Calculated properties

formula  symmetry  theory  result
GaIr5Zr2  Pbam  r2SCAN  nearest neighbours (Ir–Ga) 2.65 Å; nearest neighbours (Zr–Ir) 2.74 Å; nearest neighbours (Ir–Ir) 2.75 Å
CuCaSrF6  C2/c  r2SCAN+U  nearest neighbours (Cu–F) 1.91 Å; nearest neighbours (Ca–F) 2.22 Å; nearest neighbours (Sr–F) 2.42 Å
AuCo3Zr6Hf2  C222  r2SCAN  nearest neighbours (Zr–Co) 2.65 Å; nearest neighbours (Hf–Co) 2.73 Å; nearest neighbours (Co–Au) 2.74 Å; nearest neighbours (Zr–Au) 2.77 Å
Ce2Tl3KSe6  C2/m  r2SCAN+rVV10  nearest neighbours (Ce–Se) 2.69 Å; nearest neighbours (Tl–Se) 3.14 Å; nearest neighbours (K–Se) 3.18 Å
Ta2VMn  P4/mmm  r2SCAN  nearest neighbours (Ta–Mn) 2.69 Å; nearest neighbours (Ta–V) 2.69 Å
Zn2NbTi  P4/mmm  r2SCAN  nearest neighbours (Nb–Zn) 2.79 Å; nearest neighbours (Ti–Zn) 2.79 Å
Hg3As2Br2  P-1  r2SCAN+rVV10  nearest neighbours (As–As) 2.46 Å; nearest neighbours (Hg–As) 2.50 Å; nearest neighbours (Hg–Br) 2.59 Å
manganese telluride (MnTe)  P2_1/m  r2SCAN+rVV10  nearest neighbours (Mn–Te) 2.67 Å
ScNaCs2Sb2  Ibam  r2SCAN+rVV10  nearest neighbours (Sc–Sb) 2.88 Å; nearest neighbours (Na–Sb) 3.19 Å; nearest neighbours (Cs–Na) 3.92 Å
Ga3La2Ge  P-6m2  r2SCAN  nearest neighbours (Ga–Ga) 2.47 Å; nearest neighbours (Ga–Ge) 2.47 Å; nearest neighbours (La–Ga) 3.32 Å
Co2Ba2Ge2N  P-1  r2SCAN  nearest neighbours (Co–N) 1.73 Å; nearest neighbours (Co–Ge) 2.34 Å; nearest neighbours (Ba–N) 2.81 Å
C15H11F2NO  P-1  r2SCAN+rVV10  nearest neighbours (H–N) 1.02 Å; nearest neighbours (C–H) 1.08 Å; nearest neighbours (C–O) 1.23 Å; nearest neighbours (C–F) 1.34 Å; nearest neighbours (C–N) 1.37 Å; nearest neighbours (C–C) 1.38 Å
Sn2SiS4  P21/m  r2SCAN+rVV10  nearest neighbours (Si–S) 2.12 Å; nearest neighbours (Sn–S) 2.57 Å
TlCuPuSe2S  P21/m  r2SCAN+rVV10  nearest neighbours (Cu–Se) 2.45 Å; nearest neighbours (Pu–S) 2.72 Å; nearest neighbours (Tl–S) 3.26 Å
CoGaSn2Te  P4/mmm  r2SCAN  nearest neighbours (Co–Ga) 2.32 Å; nearest neighbours (Co–Sn) 2.49 Å; nearest neighbours (Sn–Te) 3.40 Å
NpMnSr2O6  P2_1/c  r2SCAN+U  nearest neighbours (Np–O) 2.07 Å; nearest neighbours (Mn–O) 2.14 Å; nearest neighbours (Sr–O) 2.52 Å